- a-SiO2 with a surface OH coverage of 4.1 per nm², reaction O-H* + HfCl4 → O-HfCl3* + HCl at a full inhibitor layer of 1,2,4-triazole (bound by triazole + OH* → C2H2N3* + H2O; 3.4 per nm²), surface cell area 1.45 nm²: ωB97M-V//r2SCAN+rVV10 (remark: not checked against measurements; one patch of a glass that a learned potential made; the slab has a lower form) transition-state energy relative to the separated reactants 0.74 eV, activation barrier from the adsorbed state 2.49 eV, E_TS(inhibited) − E_TS(uninhibited), each at its best site 1.46 eV, adsorbed-product state energy with respect to the isolated reactants 0.21 eV, overall reaction energy, separated reactants to separated products 0.19 eV
- amorphous Si3N4, surface groups: 4.3 NH2/nm² + 4.3 NH/nm², reaction Mo(MeCp)(CO)2(NO) → Mo(MeCp)(CO)(NO)* + CO (Mo(MeCp)(CO)2(NO) = dicarbonyl(methylcyclopentadienyl)(nitrosyl)molybdenum) at a full inhibitor layer of acetylacetone (enol) (bound by Hacac + NH2* → C5H7O2* + NH3; 3.4 per nm²), surface cell area 1.16 nm²: optB88-vdW//r2SCAN+rVV10 (remark: not checked against measurements; from a constrained structure, not a true saddle; its edge-sharing tetrahedra may be unusually reactive; one patch of a glass that a learned potential made; the slab has a lower form) transition-state energy relative to the separated reactants 3.92 eV, activation barrier from the adsorbed state 4.74 eV, E_TS(inhibited) − E_TS(uninhibited), each at its best site 3.66 eV
- bare ruthenium(0001), reaction [C4H9S]* + Ru(EtCp)(NC4H4) → EtCp* + [C4H9S]Ru(NC4H4) (Ru(EtCp)(NC4H4) = (ethylcyclopentadienyl)(pyrrolyl)ruthenium) at a full inhibitor layer of butanethiol (bound by BuSH → C4H9S* + ½ H2; 5.7 per nm²), less one molecule per cell,, surface cell area 1.57 nm²: r2SCAN+rVV10 (remark: not checked against measurements; an inhibitor lifts off the surface, over an unknown barrier; includes a rearrangement of the surface; the top may be a constrained point on the way into the layer) transition-state energy relative to the separated reactants 2.56 eV
- a-Al2O3 with a surface OH coverage of 7.2 per nm², reaction O-H* + Ru(tmm)(CO)3 → O-Ru(CO)3(tmm·H)* (Ru(tmm)(CO)3 = tricarbonyl(trimethylenemethane)ruthenium) at a full inhibitor layer of acetylacetone (enol) (bound by Hacac + OH* → C5H7O2* + H2O; 3.6 per nm²), surface cell area 1.11 nm²: r2SCAN+rVV10 (remark: not checked against measurements; a higher saddle may lie on the way; a surface atom is drawn up, over an unknown barrier; an unconfirmed saddle; one patch of a glass that a learned potential made; the slab has a lower form) transition-state energy relative to the separated reactants 2.07 eV, activation barrier from the adsorbed state 2.65 eV, E_TS(inhibited) − E_TS(uninhibited), each at its best site 1.60 eV